First-principles data

We ran TPSS on tetragonal Cu1 Hf1 Pd2 (I4/mmm, No. 139) and found that its density of states within about 0.2 eV of the Fermi level is 0.380 states/eV per atom and its mean Fermi velocity is 5.363 10⁵ m/s.

We ran BLYP on cubic Al1 Pd3 (Pm$\bar{3}$m, No. 221) and found that its density of states within about 0.2 eV of the Fermi level is 0.737 states/eV per atom and its mean Fermi velocity is 3.640 10⁵ m/s.

We ran r2SCAN meta-GGA on tetragonal Ag1 Ca1 Co1 Si2 (I$\bar{4}$m2, No. 119) and found that its density of states within about 0.2 eV of the Fermi level is 0.375 states/eV per atom, its spin polarisation near the Fermi level is -6.56 %, its shear modulus (Hill average) is 60.60 GPa, its Young's modulus (Hill average) is 150.5 GPa, its elastic constant C11 is 171.4 GPa and its elastic constant C12 is 40.22 GPa.

We ran HSE06 hybrid DFT on cubic Al2 Ni1 Rh1 (Fm$\bar{3}$m, No. 225) and found that its density of states within about 0.2 eV of the Fermi level is 0.429 states/eV per atom and its mean Fermi velocity is 7.708 10⁵ m/s.

We ran vdW-DF2 on trigonal Fe1 I1 Y1 (P$\bar{3}$m1, No. 164) and found that its density of states within about 0.2 eV of the Fermi level is 0.534 states/eV per atom, its spin polarisation near the Fermi level is -9.66 % and its largest spin moment on one atom is 1.379 μB.

We ran DFT-LDA on TiPt2S2Se4 (P-3m1) (-2% biaxial strain in the (0001) plane) and found that its density of states within about 0.2 eV of the Fermi level is 0.233 states/eV per atom.

We ran r2SCAN meta-GGA on Ni3Sn-type Ti$_{3}$In (under uniaxial strain of +0.5% in the [1$\bar{1}$00] direction) and found that its density of states within about 0.2 eV of the Fermi level is 0.866 states/eV per atom, its energy relative to the unstrained cell is 0.092 meV/atom and its uniaxial stress, positive in tension is 0.620 GPa.

We ran r2SCAN meta-GGA on hexagonal As1 C2 Mn4 Ni1 (P$\bar{6}$m2, No. 187) (under biaxial strain of -0.8% in the (11$\bar{2}$0) plane) and found that its density of states within about 0.2 eV of the Fermi level is 0.533 states/eV per atom, its spin polarisation near the Fermi level is -35.29 % and its largest spin moment on one atom is 2.868 μB.

When tetragonal Ba2 Hg1 N1 Pt1 (P4/mmm, No. 123) is calculated with r2SCAN meta-GGA, the density of states within about 0.2 eV of the Fermi level is 0.676 states/eV per atom.

When tetragonal Li1 Pt4 Sc5 (P4/mmm, No. 123) (under biaxial strain of -1.6% in the (001) plane) is calculated with DFT-LDA, the density of states within about 0.2 eV of the Fermi level is 0.846 states/eV per atom.

We ran HSE06 hybrid DFT on rhombohedral Ag6 Cu1 (R$\bar{3}$, No. 148) and found that its density of states within about 0.2 eV of the Fermi level is 0.239 states/eV per atom.

When hexagonal In1 Pt2 Si1 Zn4 (P$\bar{6}$m2, No. 187) (lattice parameters set to Pt$_{2}$Zn$_{4}$AlSi values) is calculated with HSE06 hybrid DFT, the density of states within about 0.2 eV of the Fermi level is 0.125 states/eV per atom.

When orthorhombic ordered MnAl$_{1.5}$Ga$_{1.5}$ (C222, No. 21) (+2.4% equibiaxial strain in (001), other strain components zero) is calculated with HSE06 hybrid DFT, the density of states within about 0.2 eV of the Fermi level is 0.356 states/eV per atom, the spin polarisation near the Fermi level is -13.31 % and the largest spin moment on one atom is 4.195 μB.

We ran SCAN+rVV10 on tetragonal Al5 Ru2 Ta1 (I4/mmm, No. 139) and found that its density of states within about 0.2 eV of the Fermi level is 0.591 states/eV per atom.

We ran AM05 on hexagonal Ni1 Sn2 U2 Zn1 (P$\bar{6}$m2, No. 187) and found that its density of states within about 0.2 eV of the Fermi level is 1.514 states/eV per atom, its spin polarisation near the Fermi level is 34.88 % and its largest spin moment on one atom is 2.118 μB.

We ran N12 on orthorhombic Al2 Cu1 Ni1 (Cmme, No. 67) and found that its density of states within about 0.2 eV of the Fermi level is 0.326 states/eV per atom.

When AmCl3 (P63/m) is calculated with GGA-PBEsol (remark: doubtful), the density of states within about 0.2 eV of the Fermi level is 1.857 states/eV per atom and the spin polarisation near the Fermi level is 100 %.

When trigonal Hg2 Sb2 Zn1 (P3m1, No. 156) (under biaxial strain of +1% in the (0001) plane) is calculated with TM, the density of states within about 0.2 eV of the Fermi level is 0.366 states/eV per atom, the energy relative to the unstrained cell is 1.099 meV/atom and the mean in-plane stress, positive in tension is 0.813 GPa.

When orthorhombic B4 Ta3 (Immm, No. 71) (under uniaxial strain of -1.5% in the [001] direction) is calculated with r2SCAN meta-GGA, the density of states within about 0.2 eV of the Fermi level is 0.252 states/eV per atom, the energy relative to the unstrained cell is 4.067 meV/atom and the uniaxial stress, positive in tension is -8.300 GPa.

We ran GGA-PBEsol on orthorhombic Cd1 Cu3 Mg2 Y3 (Amm2, No. 38) (under biaxial strain of -1.5% in the (001) plane) and found that its density of states within about 0.2 eV of the Fermi level is 0.788 states/eV per atom, its energy relative to the unstrained cell is 3.314 meV/atom and its mean in-plane stress, positive in tension is -1.648 GPa.

When orthorhombic Co2 Ir1 Rh1 Zr4 (Amm2, No. 38) is calculated with GGA-PBEsol, the density of states within about 0.2 eV of the Fermi level is 0.526 states/eV per atom.

We ran GGA-PBEsol on monoclinic Al5 Co2 Pt1 Rh2 (C2/m, No. 12) and found that its density of states within about 0.2 eV of the Fermi level is 0.374 states/eV per atom.

We ran SOGGA on FeCoNi3 (Cmcm) and found that its density of states within about 0.2 eV of the Fermi level is 0.931 states/eV per atom, its spin polarisation near the Fermi level is -69.01 % and its largest spin moment on one atom is 2.708 μB.

When orthorhombic Ag5 Al1 Pd3 (Imm2, No. 44) is calculated with GGA-PBEsol, the density of states within about 0.2 eV of the Fermi level is 0.301 states/eV per atom.

We ran GAM on rhombohedral In1 N1 Sc2 (R$\bar{3}$m, No. 166) and found that its density of states within about 0.2 eV of the Fermi level is 0.551 states/eV per atom and its mean Fermi velocity is 4.233 10⁵ m/s.

When tetragonal Ge4 Pd1 Sc5 (P4/mmm, No. 123) is calculated with HSE06 hybrid DFT, the density of states within about 0.2 eV of the Fermi level is 0.554 states/eV per atom.

We ran DFT-LDA on CoVAl (I4mm) and found that its density of states within about 0.2 eV of the Fermi level is 0.966 states/eV per atom and its mean Fermi velocity is 2.009 10⁵ m/s.

We ran r2SCAN meta-GGA on tetragonal Mo6 Nb1 Ti1 (P4/mmm, No. 123) and found that its density of states within about 0.2 eV of the Fermi level is 0.580 states/eV per atom.

We ran PBEsol+SOC on cubic Cl3 K1 Ni1 (Pm$\bar{3}$m, No. 221) (remark: not the ground state; doubtful) and found that its density of states within about 0.2 eV of the Fermi level is 0.327 states/eV per atom.

We ran DFT-LDA on trigonal Se4 Te2 V1 W2 (P3m1, No. 156) (lattice parameters set to TaW$_{2}$Se$_{4}$Te$_{2}$ values) and found that its density of states within about 0.2 eV of the Fermi level is 0.358 states/eV per atom, its spin polarisation near the Fermi level is -8.09 % and its largest spin moment on one atom is 0.623 μB.

When InP (P63/mmc) is calculated with HSE06 hybrid DFT, the density of states within about 0.2 eV of the Fermi level is 0.244 states/eV per atom and the mean Fermi velocity is 7.591 10⁵ m/s.

We ran SCAN+rVV10 on MoMn2Al5 (I4/mmm) (-4.5% uniaxial strain along [100]) and found that its density of states within about 0.2 eV of the Fermi level is 0.460 states/eV per atom, its spin polarisation near the Fermi level is 15.19 % and its largest spin moment on one atom is 2.757 μB.